Simulation summary

* AuInSn (P63mc), Zn substituting for Au, 1 in 8: r2SCAN+SOC substitution energy 0.65 eV